| formula | space group | functional | result |
|---|---|---|---|
| rhodium sulfide RhS4 | P2_1/c | r²SCAN+rVV10 | states at the Fermi level 0.57 per eV per atom |
| Ti-Cr-Ga compound Ti5CrGa2 | P-4m2 | r²SCAN | resistivity times mean free path along worst axis 27.5 ×10⁻¹⁶ Ω m² |
| SrYMnSe4 | P21/m | r²SCAN+rVV10 shifted to the HSE06 gap | onset of direct absorption at 10 per μm 1.01 eV; efficiency of an ideal solar cell 0.5 μm thick by direct absorption 30.7 % |
| lanthanum diiodide | I4/mmm | r²SCAN+rVV10 | unscreened plasma energy of free electrons 2.46 eV; least unscreened plasma energy over polarisations 0.65 eV; lowest plasmon 15.71 eV; interband onset 0.52 eV; sunlight absorbed by an opaque piece 76 %; daylight through a 10 nm film 83 % |